According to DFT-r2SCAN, the Zr(La)–Oᵢ complex in hexagonal lanthana (charge +1, on the O site with 6 La at 2.73 Å) (remark: such values missed their lab check, which had only other elements) has a mean initial-state La 3d binding energy shift of 2 atoms at 3.1 Å from the defect centre, relative to the pristine crystal of 0.12 eV, an initial-state La 3d core-level shift ΔEB with respect to the perfect crystal for the atom at 3.4 Å from the defect centre of 0.23 eV, an initial-state La 3d core-level shift ΔEB with respect to the perfect crystal for the atom at 3.7 Å from the defect centre of -0.05 eV and an initial-state La 3d core-level shift ΔEB with respect to the perfect crystal for the atom at 4.5 Å from the defect centre of 0.25 eV.